Computed values

BaPd(IO3)4 (P1), conduction electrons | r2SCAN with spin–orbit coupling | thermopower at 300 K for a doping level of 1e+18 cm⁻³: -705 μV K⁻¹ | thermopower at 300 K for a doping level of 1e+19 cm⁻³: -507 μV K⁻¹ | thermopower at 300 K for a doping level of 1e+20 cm⁻³: -311 μV K⁻¹ | thermopower at 300 K for a doping level of 1e+21 cm⁻³: -126 μV K⁻¹
LaAgO2 (P63/mmc), electrons | HSE06 with spin–orbit coupling | thermopower at 300 K for a doping level of 1e+18 cm⁻³: -582 μV K⁻¹ | thermopower at 300 K for a doping level of 1e+19 cm⁻³: -385 μV K⁻¹ | thermopower at 300 K for a doping level of 1e+20 cm⁻³: -198 μV K⁻¹ | thermopower at 300 K for a doping level of 1e+21 cm⁻³: -59 μV K⁻¹
MgBeS2 (Cm), holes | r2SCAN with spin–orbit coupling | thermopower at 300 K for a doping level of 1e+18 cm⁻³: 571 μV K⁻¹ | thermopower at 300 K for a doping level of 1e+19 cm⁻³: 374 μV K⁻¹ | thermopower at 300 K for a doping level of 1e+20 cm⁻³: 189 μV K⁻¹ | thermopower at 300 K for a doping level of 1e+21 cm⁻³: 64 μV K⁻¹
La3AuSnS7 (P6_3), hole carriers | r2SCAN with spin–orbit coupling | thermopower at 300 K for a doping level of 1e+18 cm⁻³: 540 μV K⁻¹ | thermopower at 300 K for a doping level of 1e+19 cm⁻³: 344 μV K⁻¹ | thermopower at 300 K for a doping level of 1e+20 cm⁻³: 170 μV K⁻¹ | thermopower at 300 K for a doping level of 1e+21 cm⁻³: 67 μV K⁻¹
AgMg2InSe4 (I-42m), hole carriers | HSE06 with spin–orbit coupling | thermopower at 300 K for a doping level of 1e+18 cm⁻³: 562 μV K⁻¹ | thermopower at 300 K for a doping level of 1e+19 cm⁻³: 366 μV K⁻¹ | thermopower at 300 K for a doping level of 1e+20 cm⁻³: 187 μV K⁻¹ | thermopower at 300 K for a doping level of 1e+21 cm⁻³: 73 μV K⁻¹
BaNbVO6 (P3), holes | HSE06 with spin–orbit coupling | thermopower at 300 K for a doping level of 1e+18 cm⁻³: 602 μV K⁻¹ | thermopower at 300 K for a doping level of 1e+19 cm⁻³: 406 μV K⁻¹ | thermopower at 300 K for a doping level of 1e+20 cm⁻³: 228 μV K⁻¹ | thermopower at 300 K for a doping level of 1e+21 cm⁻³: 129 μV K⁻¹
PbAs2O6 (P-31m), electrons | r2SCAN with spin–orbit coupling | thermopower at 300 K for a doping level of 1e+18 cm⁻³: -366 μV K⁻¹ | thermopower at 300 K for a doping level of 1e+19 cm⁻³: -180 μV K⁻¹ | thermopower at 300 K for a doping level of 1e+20 cm⁻³: -53 μV K⁻¹
liberite (Li2BeSiO4), hole carriers | r2SCAN with spin–orbit coupling | thermopower at 300 K for a doping level of 1e+18 cm⁻³: 678 μV K⁻¹ | thermopower at 300 K for a doping level of 1e+19 cm⁻³: 480 μV K⁻¹ | thermopower at 300 K for a doping level of 1e+20 cm⁻³: 288 μV K⁻¹ | thermopower at 300 K for a doping level of 1e+21 cm⁻³: 138 μV K⁻¹
Sr3ZnO4 (Cmmm), electrons | r2SCAN with spin–orbit coupling | thermopower at 300 K for a doping level of 1e+18 cm⁻³: -356 μV K⁻¹ | thermopower at 300 K for a doping level of 1e+19 cm⁻³: -170 μV K⁻¹ | thermopower at 300 K for a doping level of 1e+20 cm⁻³: -49 μV K⁻¹
Sr5Sb3F (I4/mcm), hole carriers | HSE06 with spin–orbit coupling | thermopower at 300 K for a doping level of 1e+18 cm⁻³: 362 μV K⁻¹ | thermopower at 300 K for a doping level of 1e+19 cm⁻³: 179 μV K⁻¹ | thermopower at 300 K for a doping level of 1e+20 cm⁻³: 64 μV K⁻¹ | thermopower at 300 K for a doping level of 1e+21 cm⁻³: 25 μV K⁻¹
kesterite Cu2ZnGeS4, conduction electrons | HSE06 with spin–orbit coupling | thermopower at 300 K for a doping level of 1e+18 cm⁻³: -310 μV K⁻¹ | thermopower at 300 K for a doping level of 1e+19 cm⁻³: -145 μV K⁻¹ | thermopower at 300 K for a doping level of 1e+20 cm⁻³: -85 μV K⁻¹ | thermopower at 300 K for a doping level of 1e+21 cm⁻³: -29 μV K⁻¹
Sr2Al2GeO7 (P2_1), hole carriers | HSE06 with spin–orbit coupling (remark: The holes are so heavy that they may hop rather than move in bands, which the calculation assumes) | thermopower at 300 K for a doping level of 1e+18 cm⁻³: 716 μV K⁻¹ | thermopower at 300 K for a doping level of 1e+19 cm⁻³: 518 μV K⁻¹ | thermopower at 300 K for a doping level of 1e+20 cm⁻³: 322 μV K⁻¹ | thermopower at 300 K for a doping level of 1e+21 cm⁻³: 139 μV K⁻¹
SrB12H12 (P31c), conduction electrons | HSE06 with spin–orbit coupling | thermopower at 300 K for a doping level of 1e+18 cm⁻³: -539 μV K⁻¹ | thermopower at 300 K for a doping level of 1e+19 cm⁻³: -348 μV K⁻¹ | thermopower at 300 K for a doping level of 1e+20 cm⁻³: -200 μV K⁻¹ | thermopower at 300 K for a doping level of 1e+21 cm⁻³: -114 μV K⁻¹
Ag2InGaTe4 (I-4), electrons | r2SCAN with spin–orbit coupling (remark: The undoped crystal's own electrons and holes change the coefficient by 10 μV/K or more up to 10¹⁸ per cm³ at 900 K, and the second set's often at heavier doping and lower temperature too. Those values hang on the gap, and on giving electrons and holes the same relaxation time. r2SCAN usually makes a gap too narrow. HSE06 gives these bands a gap of 0.93 eV) | thermopower at 300 K for a doping level of 1e+18 cm⁻³: -168 μV K⁻¹ | thermopower at 300 K for a doping level of 1e+19 cm⁻³: -55 μV K⁻¹
zinc-blende ZnSe (F-43m), electrons | HSE06 with spin–orbit coupling | thermopower at 300 K for a doping level of 1e+18 cm⁻³: -240 μV K⁻¹ | thermopower at 300 K for a doping level of 1e+19 cm⁻³: -85 μV K⁻¹ | thermopower at 300 K for a doping level of 1e+20 cm⁻³: -22 μV K⁻¹
CaMgGeO4 olivine, conduction electrons | HSE06 with spin–orbit coupling | thermopower at 300 K for a doping level of 1e+18 cm⁻³: -384 μV K⁻¹ | thermopower at 300 K for a doping level of 1e+19 cm⁻³: -196 μV K⁻¹ | thermopower at 300 K for a doping level of 1e+20 cm⁻³: -60 μV K⁻¹